{"formula": "CoCu2Ni2", "sg": "#5", "xc": "DFT-PBEsol", "net magnetization [μB/atom]": 0.50}
{"formula": "Cr4Ni(0 1 0) surface", "sg": "#69", "case": "film thickness 3.9 Å", "xc": "HSE12", "remark": "doubtful: it includes the strain energy of another functional's geometry", "surface energy γ [J m⁻²]": 3.20}